DFT results

Within DFT-LDA, Ba3Fe2O6 in I4/mmm, tetragonal is found to have a V/N of 14.6 Å³ per atom.